Simulation summary

PtPd₂ (space group P3̄m1) by DFT-HSE06 => lowest q = 0 optical phonon frequency ν_opt (minus sign if imaginary) 67.56 1/cm
BaPdZn₂ (space group R3̄m), +1.2% biaxial strain parallel to (0001) by HSE12s+SOC => calculated energy gap 0.0 eV
ordered Cd₀.₂₅Hg₀.₅Mg₀.₂₅Te (space group I4̄) by DFT-HSE06 => mean atomic volume 35 Å³/atom
BaMgAgBi (space group F-43m) by DFT-r2SCAN => mean atomic volume 30 Å³/atom
MnCr₂Se₄ (space group P1̄) by PBEsol+DMFT => max. long-lived d moment (PM state) 4.547 Bohr magnetons, max. d-shell μ_inst 4.601 Bohr magnetons
LiAgAl₂Te₄ (space group I4̄2m) by DFT-PBEsol (remark: doubtful) => directional harmonic mean hole mass ⟨1/mh*⟩⁻¹ 0.365 m0
Sr₂CaLaIr (space group P4/mmm) by BLYP => mean atomic volume 41 Å³/atom
ZrNi₄Zn (space group F4̄3m) by DFT-PBEsol => formation enthalpy -0.4 eV per atom